Computed values

cubic HfHg2 in Fd-3m, #227 | r2SCAN | DOS within ~0.2 eV of E_F 0.957 states/eV per atom
orthorhombic NiPtGeSi in Pmn21, #31 | PBE | DOS within ~0.2 eV of E_F 0.300 states/eV per atom
tetragonal Co3Pt2Ni3 in P4mm, #99 | r2SCAN | DOS within ~0.2 eV of E_F 0.892 states/eV per atom | spin polarisation near the Fermi level -68.61 % | largest atomic spin magnetic moment 2.003 μ_B
Li7Mg in P-6m2, +2.4% biaxial strain in the (0001) plane | LDA | DOS within ~0.2 eV of E_F 0.486 states/eV per atom
tetragonal Mn6ZnSnC2 in P4/mmm, #123, [100] axis strained by +3.6%, remaining dimensions unchanged | PBEsol | DOS within ~0.2 eV of E_F 0.925 states/eV per atom | spin polarisation near the Fermi level -32.16 % | largest atomic spin magnetic moment 1.842 μ_B | uniaxial normal stress (compression negative) 12.43 GPa
cubic Co2InGe in Fm-3m, #225 | PBEsol | DOS within ~0.2 eV of E_F 0.456 states/eV per atom | average Fermi velocity 4.474 10⁵ m/s | spin polarisation near the Fermi level 15.78 % | largest atomic spin magnetic moment 0.675 μ_B
trigonal ScGe2InTe5 in P3m1, #156, external pressure of 4 GPa | PBE | DOS within ~0.2 eV of E_F 0.413 states/eV per atom
Fe4Co3 in R3 | PBEsol | DOS within ~0.2 eV of E_F 1.070 states/eV per atom | spin polarisation near the Fermi level -49.89 % | largest atomic spin magnetic moment 2.497 μ_B